Simulation summary

Within HSE06 on r²SCAN geometries, an O atom (bonded to 1 In and 3 Zn at 1.93 to 2.23 Å) in amorphous mixed oxide of indium, gallium and zinc in the atomic proportions 2:1:2 (no defects, quench #7) (remark: such values missed their lab check; a learned potential made the glass) is found to have a ¹⁷O quadrupolar coupling constant C_Q of -1.77 MHz. Within ωB97M-V/C-PCM//B3LYP-D4, the aqueous cleavage of the Ge-O bond of GeH(GeH3)2-OH (a cluster model of germanium) by acid hydrolysis with H3O⁺ (3 further explicit waters, etchant at 1 mol/L, associative path) (remark: this method missed its lab check; the change with temperature is unreliable; rough, as its top isn't a saddle) is found to have a log10 of the pseudo-first-order Eyring rate constant per bond in s⁻¹ at 80 °C and 1 mol/L etchant of 4.3 and a log10 of the pseudo-first-order Eyring rate constant per bond in s⁻¹ at 160 °C and 1 mol/L etchant of 4.2.